Calculated properties

## amorphous Ge5Se95
r²SCAN with HSE06's shift results
remark: a learned potential made the glass
refractive index at 1550 nm: 2.599

## amorphous Si66B24P10 oxide
r²SCAN+rVV10 results
remark: a learned potential made the glass
density: 2.160 g/cm³
Young's modulus: 47.1 GPa
mean coordination of the cations: 3.77
mean bond length: 1.565 Å
formation energy: -2.79 eV/atom

## a-(Al2O3)0.658(La2O3)0.144(TiO2)0.198
r²SCAN+rVV10 results
remark: a learned potential made the glass
density: 3.994 g/cm³
Young's modulus: 134 GPa
mean coordination of the cations: 5.18
mean bond length: 1.993 Å
formation energy: -3.35 eV/atom

## a-B41N19H40 (at.%, density 2.139 g/cm³)
r²SCAN with HSE06's shift results
remark: a learned potential made the glass; this method failed a lab check: refractive index
refractive index at 633 nm: 2.232

## a-(In2O3)0.325(SnO2)0.358(ZnO)0.318
r2SCAN results
remark: a learned potential made the glass
static dielectric constant: 15.8

## a-Sn8Ge26Te21Se45
r²SCAN+rVV10 results
remark: a learned potential made the glass
density: 4.844 g/cm³
Young's modulus: 19.4 GPa
mean coordination: 2.67
mean bond length: 2.539 Å
formation energy: -0.149 eV/atom

## a-Ga16Ge40Te44
r2SCAN results
remark: a learned potential made the glass
static dielectric constant: 24.2

## a-(SiO2)0.754(Al2O3)0.093(ZrO2)0.153
r²SCAN with HSE06's shift results
remark: a learned potential made the glass
calculated Tauc gap: 5.81 eV
refractive index at 633 nm: 1.572